HSE06 gives wurtzite GaN with germanium substituted on 6.25% of cation sites and a compensating cation-vacancy concentration of 2.08% of cation sites (stress-free, one quasi-random Ga44Ge3N48 cell, single domain) (remark: not checked against measurements) an e33 of 0.79 C/m2, an e31 of -0.40 C/m2, an e15 of -0.30 C/m2 and an effective thin-film piezoelectric coefficient e31,f of -0.59 C/m2.

RPBE + transition-state theory with a kT/h prefactor gives a near-interface Si dangling bond with one Ge and two Si back-bonds under HfO2/SiO2 on Si-strained Si0.75Ge0.25(001) (0.4 Å into the Si0.75Ge0.25 from interface 1, the upper (001) face of Si0.75Ge0.25 against SiO2, total charge 0, reaction: Si-H → H in one of that atom's back bonds) (remark: one path at one site in one model; the same calculation in HSE06 missed its lab check) a log10 of the zero-point-energy-corrected forward reaction frequency in Hz (s⁻¹) at 125 °C of -5.9, a log10 of the zero-point-energy-corrected forward reaction frequency in Hz (s⁻¹) at 400 °C of 2.0, a zero-point-corrected log10 of the reverse reaction rate in s⁻¹ at 125 °C of 9.5 and a zero-point-corrected log10 of the reverse reaction rate in s⁻¹ at 400 °C of 11.1.

r²SCAN predicts that a bromine substitutional on oxygen (BrO) in m-hafnium oxide (on the O site with 3 Hf neighbours at a mean 2.08 Å, net spin 0 μB at charge +1 and 1 μB at charge 0) (remark: the host also self-traps holes; such energies were too low in their lab check) has a vertical luminescence energy for valence-band hole capture, initial defect charge 0 of 3.58 eV.

HSE06 on r²SCAN+rVV10 geometries predicts that orthorhombic (oIII, Pca2_1) Hf0.5Zr0.5O2 with 3.12% of its oxygen sites left vacant without charge compensation ((001) film at +2% biaxial strain, one quasi-random Hf16Zr16O62 cell) (remark: not checked against measurements) has a calculated band gap (counting any defect levels) of 2.27 eV.